DFT results

Within BEEF-vdW, a neutral bismuth-site vacancy (site 1 of 4) in Ca₄Ag₃Bi₈ (P4̄m2) (30-atom cell, from the pure elements) (remark: doubtful: it includes the strain energy of another functional's geometry) is found to have a formation energy of 0.09 eV.

A neutral oxygen-site vacancy in Sr₂TiGaO₆ (Fm3̄m) (30-atom cell, from the pure elements) was studied in r2SCAN, where its formation energy equals -0.38 eV.

A neutral sulfur-site vacancy (site 1 of 4) in HfSnS₂Te₂ (P3m1) (36-atom cell, from the pure elements) was studied in HSE06+D3(BJ) (remark: doubtful: it includes the strain energy of another functional's geometry), where its formation energy equals 4.60 eV.

Within HSE06, neutral hafnium on the palladium site in HfPd₂In (P4/mmm) (32-atom cell, from the pure elements) (remark: doubtful: it includes the strain energy of another functional's geometry) is found to have a formation energy of 1.96 eV.

A neutral indium-site vacancy (next to 4 In and 8 Sn) in In₃Sn₅ (Pmmm) (32-atom cell, Sn-rich) was studied in PET-OMat-S (machine-learned potential) (remark: doubtful: it relaxed to a cell whose proportions differ from the given one's by over 8%), where its formation energy equals 0.33 eV.

Within HSE06, a neutral F interstitial in CsAgZrF6 (P312) (27-atom cell, from the pure elements) is found to have a formation energy of -0.73 eV.

Within r2SCAN, a neutral cesium-site vacancy in Cs₂ZnS₂ (Ibam) (30-atom cell, from the pure elements) is found to have a formation energy of 3.22 eV.

A neutral gallium-site vacancy in In₃Ga₄AlAs₈ (Amm2) (32-atom cell, from the pure elements) was studied in HSE06 (remark: doubtful: it includes the strain energy of another functional's geometry), where its formation energy equals 4.12 eV.

A neutral cobalt self-interstitial in SrCoAsO₆ (P312) (27-atom cell, from the pure elements) was studied in HSE06, where its formation energy equals -6.59 eV.

Within r²SCAN+rVV10, a neutral Sb vacancy in Sc3C2Sb (P63/mmc) (36-atom cell, from the pure elements) is found to have a formation energy of 1.27 eV.

Neutral iron on the copper site in FePt₉Cu₂ (P4/mmm) (48-atom cell, from the pure elements) was studied in PET-OMat-S (machine-learned potential) (remark: not the ground state), where its formation energy equals -0.46 eV.

Neutral aluminum on the gallium site in InGa₆AlN₈ (F4̄3m) (32-atom cell, from the pure elements) was studied in HSE06 (remark: doubtful: it includes the strain energy of another functional's geometry), where its formation energy equals -1.83 eV.

A neutral strontium-site vacancy in SrRu₂BGe₂ (P4/mmm) (24-atom cell, from the pure elements) was studied in HSE06 (remark: doubtful: it includes the strain energy of another functional's geometry), where its formation energy equals 2.28 eV.

Neutral tantalum on the titanium site (site 2 of 2) in Ti₂Nb₃Ta₂C₇ (Cm) (42-atom cell, from the pure elements) was studied in r2SCAN, where its formation energy equals 0.68 eV.

Within r2SCAN, neutral niobium on the molybdenum site (next to 3 C and 3 N) in NbMo₃C₂N₂ (P6̄m2) (32-atom cell, from the pure elements) is found to have a formation energy of -0.94 eV.

Within SOGGA11, a neutral sulfur-site vacancy (site 1 of 3) in Pb₈S₅Se₃ (P1̄) (32-atom cell, from the pure elements) (remark: doubtful: it includes the strain energy of another functional's geometry) is found to have a formation energy of 1.78 eV.

A neutral arsenic-site vacancy (site 1 of 4) in In₂PAs (P3m1) (48-atom cell, from the pure elements) was studied in r²SCAN+D3(BJ)-ATM (remark: doubtful), where its formation energy equals 2.84 eV.

Within r²SCAN+rVV10, a neutral magnesium-site vacancy (site 1 of 3) in Mg₃CdZn₂Te₆ (Cm) (36-atom cell, from the pure elements) is found to have a formation energy of 4.10 eV.

Within r²SCAN+rVV10, a neutral barium-site vacancy (site 1 of 2) in Ba₃In₂WO₉ (P3̄m1) (45-atom cell, from the pure elements) is found to have a formation energy of 9.45 eV.

Within HSE06, a neutral zirconium-site vacancy in ZrPd₂ (I4/mmm) (27-atom cell, Pd-rich) (remark: doubtful: it includes the strain energy of another functional's geometry) is found to have a formation energy of 1.69 eV.

Within r²SCAN+SOC, a neutral barium self-interstitial in BaLaTe₂ (R3m) (28-atom cell, from the pure elements) (remark: doubtful: it includes the strain energy of another functional's geometry) is found to have a formation energy of 2.07 eV.

Within MS2, a neutral cadmium-site vacancy (site 3 of 6) in Cd₆S₅Se (Cm) (36-atom cell, from the pure elements) (remark: doubtful: it includes the strain energy of another functional's geometry) is found to have a formation energy of 4.03 eV.

Within LDA, a neutral N vacancy (site 4 of 4) in Zr8CN7 (P4/mmm) (32-atom cell, from the pure elements) (remark: doubtful: it includes the strain energy of another functional's geometry) is found to have a formation energy of 4.02 eV.

A neutral lanthanum-site vacancy in La₃AlO (Pm3̄m) (40-atom cell, from the pure elements) was studied in PBEsol (remark: doubtful), where its formation energy equals 1.90 eV.